DFT results

formula & space group & case & method & remark & result \\
\hline
monoclinic hafnium oxide & - & Os-on-Hf substitution, charge +2, spin 1, about C1 symmetry, nucleus: O with 1 Os at 2.09 Å, 3 Hf at 2.22 to 2.30 Å and 2 O at 2.38 to 2.39 Å, 2.09 Å from the atom with the most spin & DD-PBE0 on HSE06 geometries & - & isotropic ¹⁷O hyperfine coupling a 1.17 MHz; axial ¹⁷O hyperfine coupling b (A∥ = a + 2b) 3.43 MHz; quadrupole coupling eQVzz/h of ¹⁷O -6.48 MHz; net spin on the atom (in its Voronoi cell) 0.003 electrons \\
theta-alumina & - & complex formed by a Ga-on-Al substitution and an interstitial H atom, charge 0, spin 1/2, on the Al site with 4 O at a mean 1.77 Å, about C1 symmetry, nucleus: O with 3 Al at 1.77 to 1.88 Å, 2.22 Å from the atom with the most spin & HSE06 & this charge is never the stable one & isotropic ¹⁷O hyperfine coupling a -38.6 MHz; axial ¹⁷O hyperfine coupling b (A∥ = a + 2b) -6.79 MHz; quadrupole coupling eQVzz/h of ¹⁷O 2.98 MHz; field-gradient asymmetry η 0.16; net spin on the atom (in its Voronoi cell) 0.039 electrons; net s spin on the atom (in its PAW sphere) 0.005 electrons \\
beta-gallium oxide & C2/m & complex formed by an Al-on-Ga substitution and a Li-on-Ga substitution, charge +1, spin 3/2, on the Ga site with 4 O at a mean 1.84 Å and the Ga site with 6 O at a mean 2.00 Å, about C1 symmetry, nucleus: O with 2 Ga at 1.89 to 2.01 Å and 1 Li at 1.93 Å, 3.05 Å from the atom with the most spin & PBEsol on HSE06 geometries & the ground state is unsure & isotropic ¹⁷O hyperfine coupling a -10.8 MHz; axial ¹⁷O hyperfine coupling b (A∥ = a + 2b) -32.0 MHz; quadrupole coupling eQVzz/h of ¹⁷O -7.92 MHz; net spin on the atom (in its Voronoi cell) 0.639 electrons \\
m-zirconia & - & Nb-on-Zr substitution, charge -1, spin 1, about C1 symmetry, nucleus: O with 3 Zr at 2.13 to 2.24 Å and 1 Nb at 2.21 Å, 2.21 Å from the atom with the most spin & HSE06 & - & isotropic ¹⁷O hyperfine coupling a 0.65 MHz; axial ¹⁷O hyperfine coupling b (A∥ = a + 2b) -2.24 MHz; quadrupole coupling eQVzz/h of ¹⁷O -0.88 MHz; field-gradient asymmetry η 0.49; net spin on the atom (in its Voronoi cell) 0.058 electrons; net p spin on the atom (in its PAW sphere) 0.010 electrons \\
ordered Hf0.5Zr0.5O2 & Pc & Y-on-Zr substitution, polar orthorhombic phase, Hf and Zr in alternate (001) planes, charge +1, spin 1, about C1 symmetry, nucleus: O with 2 Hf at 2.11 to 2.15 Å, 1 O at 2.34 Å and 1 Y at 2.39 Å, 2.95 Å from the atom with the most spin & DD-PBE0 on HSE06 geometries & a lower, rearranged state exists & isotropic ¹⁷O hyperfine coupling a -23.4 MHz; axial ¹⁷O hyperfine coupling b (A∥ = a + 2b) -46.6 MHz; quadrupole coupling eQVzz/h of ¹⁷O -10.0 MHz; net spin on the atom (in its Voronoi cell) 0.596 electrons \\
magnesium oxide (MgO) & Fm-3m & complex formed by a Ti-on-Mg substitution and an interstitial H atom, charge -1, spin 1, about C3v symmetry, nucleus: O with 5 Mg at 1.95 to 2.25 Å, 1 H at 2.10 Å and 1 Ti at 2.24 Å, 2.24 Å from the atom with the most spin, mean of 3 alike & HSE06 & - & isotropic ¹⁷O hyperfine coupling a 1.10 MHz; axial ¹⁷O hyperfine coupling b (A∥ = a + 2b) 1.69 MHz; quadrupole coupling eQVzz/h of ¹⁷O 1.30 MHz; field-gradient asymmetry η 0.29; net spin on the atom (in its Voronoi cell) 0.041 electrons; net p spin on the atom (in its PAW sphere) 0.012 electrons \\